DFT results

reaction Ru(PhEt)(chd)* → Ru(cyclo[C(CH2CH2)CHCHCHCHCH])(chd)* + H* on Ru(10-15) precovered with 5.9 NH per nm², 1.69 nm² cell, PhEt: ethylbenzene, chd: 1,3-cyclohexadiene by harmonic transition-state theory on r2SCAN+rVV10//rev-vdW-DF2 (remark: the same calculation in rev-vdW-DF2 missed its lab check on clean surfaces' barriers; the layer rearranges into a higher form than its reference, and a lower one may exist; the search may have missed a lower arrangement of the layer; may be too fast, as any rise to the separated fragments isn't counted) => log10 of the reactive sticking coefficient at 300 °C, neglecting site blocking by the layer 0.0